Simulation summary

formula	system	functional	remark	result
P21/c monoclinic ZrO₂ with cation-site Y (3.12%) and anion-site F (1.56%)	unstressed, disorder represented by a single Zr₃₁YO₆₃F quasirandom cell	hybrid DFT (HSE06)	not checked against measurements	calculated E_gap (counting any defect levels) 5.34 eV
Ge-substituted ZrO₂ with the tetragonal P42/nmc structure and an Ge cation fraction of 12.5%	unstressed, disorder represented by a single Zr₂₈Ge₄O₆₄ quasirandom cell	DFT (PBEsol)	not checked against measurements; the tetragonal cell is distorted, and is tetragonal only on average	calculated E_gap (counting any defect levels) 3.57 eV
polar orthorhombic (Pca21) ZrO2 with Gd on 6.25% of the cation sites and compensating vacancies on 1.56% of the O sites	(111) film at +2% biaxial strain, one quasi-random Zr30Gd2O63 cell	DFT (r2SCAN)	not checked against measurements; 4f levels left out	calculated E_gap (counting any defect levels) 4.02 eV
the 180° domain wall on (010) in polar orthorhombic (Pca21) ZrO2	with the tetragonal pattern reversed and the polar layers in register, which is locally Pbca, strained across the polar axis by 0% along a and +3% along b	HSE06 on r2SCAN+rVV10 geometries	not checked against measurements	calculated E_gap (of a single domain, on the supercell's k-mesh) 5.44 eV; calculated E_gap (with the walls, on the supercell's k-mesh) 5.31 eV; E_VBM − E_VBM(single domain) -0.01 eV; conduction band edge energy referenced to the single-domain conduction band edge -0.13 eV
P21/c HfO₂ with 6.25% of the cations replaced by Al and 6.25% by Ta	epitaxial constraint: polar phase (001), biaxial strain 0%, orientation of lowest energy for this phase, 1 SQS, Hf₂₈Al₂Ta₂O₆₄	DFT (LDA)	not checked against measurements	calculated E_gap (counting any defect levels) 3.64 eV
Hf₀.₅Zr₀.₅O₂ (polar orthorhombic Pca2₁) doped with La on 6.25% of the cation sublattice and charge-balanced by vacancies on 1.56% of O sites	(001) film, εxx = εyy = -1%, single SQS cell (Hf₁₅Zr₁₅La₂O₆₃), lowest unconstrained switching pathway found, 32 f.u. switched	HSE06 on r2SCAN+rVV10 geometries	-	calculated E_gap (at the transition state) 5.24 eV
layered hexagonal (held flat) Al0.67Sc0.33N with Mg on 4.17% of the cation sites and O on 4.17% of the anion sites	stress-free, one quasi-random Al30Sc16Mg2N46O2 cell	HSE06 on r2SCAN+rVV10 geometries	this method missed its lab check	calculated E_gap (counting any defect levels) 2.85 eV
single-layer AlTe with a GaSe-type structure stacked on polar single-layer α-In₂Se₃	1×1 on 1×1 cells, the polar layer strained to fit, the polar layer's dipole away from GaSe-type AlTe, which lies on its sixfold side	r2SCAN+rVV10	not checked against measurements	calculated E_gap 0.30 eV
Sr-doped monoclinic HfO₂ (P21/c) with Sr on 6.25% of cation sites and charge-compensating vacancies on 3.12% of O sites	epitaxial constraint: polar phase (111), biaxial strain +2%, orientation of lowest energy for this phase, 1 SQS, Hf₃₀Sr₂O₆₂	HSE06 on r2SCAN+rVV10 geometries	not checked against measurements	calculated E_gap (counting any defect levels) 5.06 eV
layered hexagonal (held flat) AlN with B on 16.7% of the cation sites	clamped to the wurtzite phase's (0001) plane at +2% biaxial strain, one quasi-random Al40B8N48 cell	HSE06 on r2SCAN+rVV10 geometries	this method missed its lab check	calculated E_gap (counting any defect levels) 4.65 eV
polar orthorhombic (Pca21) Hf0.5Zr0.5O2 with Gd on 6.25% of the cation sites and compensating vacancies on 1.56% of the O sites	(111) film at 0% biaxial strain, one quasi-random Hf15Zr15Gd2O63 cell, uniform polarization reversal with oxygen crossing the cation planes, through Pbcm	HSE06 on r2SCAN+rVV10 geometries	4f levels left out	calculated E_gap (at the transition state) 4.94 eV
ZrO₂:Sn (12.5 cat%) in the monoclinic P21/c phase	unstressed, disorder represented by a single Zr₂₈Sn₄O₆₄ quasirandom cell	HSE06 on r2SCAN+rVV10 geometries	not checked against measurements	calculated E_gap (counting any defect levels) 5.02 eV
(213̄0) 180° domain wall in wurtzite BeO	IDB* model, kink interval 2½ cells, step mechanism: kink motion, biaxial strain (in the plane perpendicular to the polarization axis): +2%	r2SCAN+rVV10	not checked against measurements; small changes of the gap are unreliable	calculated E_gap (of a single domain, on the supercell's k-mesh) 8.10 eV; calculated E_gap (with the walls, on the supercell's k-mesh) 8.01 eV; E_VBM − E_VBM(single domain) 0.06 eV; conduction band edge energy referenced to the single-domain conduction band edge -0.03 eV
strontium- and zirconium-codoped wurtzite AlN, with 4.17% and 4.17% of cation sites occupied, respectively	unstressed, disorder represented by a single Al₄₄Sr₂Zr₂N₄₈ quasirandom cell	DFT (r2SCAN)	the same calculation in HSE06 missed its lab check	calculated E_gap (counting any defect levels) 3.65 eV
t-Hf₀.₅Zr₀.₅O₂ (space group P42/nmc) co-doped with 3.12% La and 3.12% Sc on cation sites plus 1.56% compensating V_O per O site	unstressed, disorder represented by a single Hf₁₅Zr₁₅LaScO₆₃ quasirandom cell	HSE06 on r2SCAN+rVV10 geometries	not checked against measurements; the tetragonal cell is distorted, and is tetragonal only on average	calculated E_gap (counting any defect levels) 5.74 eV
wurtzite-structure Al₀.₇₅Sc₀.₂₅N with 6.25% cation-site occupancy by hafnium and 2.08% charge-compensating metal-site vacancies	zero stress, single Al₃₂Sc₁₂Hf₃N₄₈ SQS, lowest-energy unconstrained switching path found, 48 f.u. reversed	HSE06 on r2SCAN+rVV10 geometries	-	calculated E_gap (at the transition state) 3.60 eV